Q: What does optB88-vdW//rev-vdW-DF2 give for CH adsorbed on Ir(111) precovered with 23.3 B per nm² (1.03 nm² cell) (remark: the same calculation in rev-vdW-DF2 missed its lab check on clean surfaces; the surface itself rearranges; the layer rearranges into a lower form than its reference; the search may have missed a lower arrangement of the layer)?
A: The E_f (vs. CH4(g), H2(g)) is -0.44 eV and the ΔΔE_ads vs. clean surface (positive = weaker binding) is -0.93 eV.

Task: estimate the RPBE ΔSCF on r²SCAN+rVV10 geometries result for a Mo atom (in F6Mo; bonded to 6 F, and to N and Ta of the surface) of reacted MoF6 (split into F5Mo (on N and Ta) and F (on Ta)) on adsorbate-free cubic-phase TaN(100) with structural distortion (areal coverage of 0.65 per square nanometer) (remark: its lab check passed, but had no case like this; the thin slab distorts; the surface is metastable, as it has a lower form; the slab is probably too thin, so it may be 0.4 eV off; its calibration, in a metal, may not carry over; other products may be lower; less sure for a transition metal in a compound).
Answer: binding energy of the Mo 3d5/2 photoemission line (zero at the Fermi level, calibrated using one measured line) 229.64 eV

Q: What does ωB97X-D3(BJ) give for the addition MoO2Cl2(g) + CH4(g) → Mo(CH3O)(OH)Cl2(g)?
A: The Hirshfeld partial charge on Mo in the reaction product is 0.75 e and the Hirshfeld partial charge on C in the reaction product is -0.02 e.

Task: estimate the PW6B95-D3(BJ)//ωB97X-D3(BJ) result for the product complex of the gas-phase ligand exchange Ir(acac)(CO)2 + BCl3 → IrCl(CO)2 + BCl2OC(CH3)(CHC(CH3)(O)) (singlet; acac: acetylacetonate) (remark: not checked against measurements).
Answer: ΔH_298 with respect to the isolated reactants -129.0 kJ mol⁻¹

Q: What does r²SCAN-D4/SMD//B3LYP-D4 with 12 explicit outer waters give for [Co(H2O)6]²⁺(aq) + CH4N2S(aq) ⇌ [Co(CH4N2S)(H2O)5]²⁺(aq) + H2O (ligand, in any protonation state: thiourea) (remark: the same calculation in ωB97M-V/SMD missed its lab check; the method's mean absolute error on like measurements is 1.9 log units; a structure keeps a stray imaginary mode)?
A: The log K for binding at 25 °C is 0.1.

Q: What does DFT (r2SCAN) give for an In atom (neighbours O at 2.08, 2.11, 2.11, 2.24, 2.29 and 2.52 Å; nearest metal Ga at 3.18 Å; 2.52 Å from the defect) at interstitial H (charge +1; as a hydroxyl; nearest metals In at 2.5 Å, In at 2.6 Å, In at 2.7 Å, In at 2.9 Å and In at 3.1 Å) in amorphous mixed oxide of indium, gallium and zinc in the atomic proportions 10:1:1 (remark: such values missed their lab check, which had only other elements; a learned potential made the glass; includes a lasting rearrangement of the glass)?
A: The ¹¹⁵In C_Q is -246 MHz and the η_Q is 0.55.

Q: What does HSE06 + Boltzmann transport with a constant mean free path give for La2Zn3Ge6 (space group Cmcm) (r2SCAN structure, axes c < a < b) (remark: not checked against measurements)?
A: The three-axis average of the transverse orbital MR at a field-mean free path product of 100 T nm is 5.9 %, the three-axis average of the transverse orbital MR at a field-mean free path product of 1000 T nm is 130 %, the orbital LMR at B × MFP = 100 T nm (mean of three axes) is 2.2 % and the orbital LMR at B × MFP = 1000 T nm (mean of three axes) is 23 %.

Q: What does r²SCAN+rVV10//rev-vdW-DF2 give for dissociation of adsorbed AlH2I into AlHI* and H* on Al-terminated Al3Ta(110) (remark: this method puts whole depositions too far uphill)?
A: The Δ_rE for separately adsorbed species is 0.77 eV.

Q: What does scalar-relativistic LDA give for an isolated system of one neutral magnesium atom and one neutral osmium atom (most stable electronic state found, E = 0 for the dissociated atoms) (remark: not checked against measurements)?
A: The pair potential V(r) at r = 0.6 Å is 722.7 eV, the pair potential V(r) at r = 0.7 Å is 423.4 eV and the pair potential V(r) at r = 0.8 Å is 261.2 eV.

Q: What does DD-PBE0 on HSE06 geometries give for an Au dopant on a Hf site (Au_Hf) in monoclinic hafnium dioxide (space group P2_1/c) (charge +2, spin 1/2, about C1 symmetry, nucleus: O with 3 Hf at 2.15 to 2.20 Å, with the most spin)?
A: The isotropic ¹⁷O hyperfine constant A_iso is -46.3 MHz, the electron–nuclear dipolar coupling constant T for ¹⁷O (A∥ = A_iso + 2T) is -118 MHz, the ¹⁷O NQCC is -12.7 MHz and the Voronoi spin population of the atom is 0.763 electrons.

Q: What does r²SCAN + one-dimensional multiphonon theory with HSE06 coupling give for a Cr dopant on a Ga site (Cr_Ga) in indium gallium zinc oxide (space group P2/m) (ordered cation arrangement, net magnetization 2 μB (q = +1), 3 μB (q = 0)) (remark: from an extrapolated curve; such values missed their lab check badly, and real capture can be far faster)?
A: The direct nonradiative multiphonon hole capture cross section at T = 300 K, initial charge state 0 is 1.4e-15 cm².

Q: What does hybrid DFT (HSE06) give for a Be dopant on a Ga site (Be_Ga) in beta-gallia (space group C2/m) (ground-state structure at each charge state q) (remark: not checked against measurements)?
A: The (0/−) acceptor level above the valence band is 1.20 eV, the pressure coefficient of ε(0/-1) − E_V is -5 meV/GPa and the ∂(E_CBM − ε(0/-1))/∂P is 51 meV/GPa.